{"formula": "β-trisilicon tetranitride", "case": "Mn replacing Si", "xc": "HSE06 hybrid DFT", "distance between Mn and its nearest neighbor N in the -2 charge state [Å]": 1.97, "Mn dopant offset from the lattice site at q = -2 [Å]": 0.08}
{"formula": "wurtzite gallium(III) nitride", "sg": "P6_3mc", "case": "Mn at an interstitial site", "xc": "r2SCAN meta-GGA", "distance between Mn and its nearest neighbor N in the +3 charge state [Å]": 1.93, "distance between Mn and its nearest neighbor N in the +2 charge state [Å]": 2.01, "distance between Mn and its nearest neighbor N in the +1 charge state [Å]": 1.93, "distance between Mn and its nearest neighbor N in the 0 charge state [Å]": 1.91}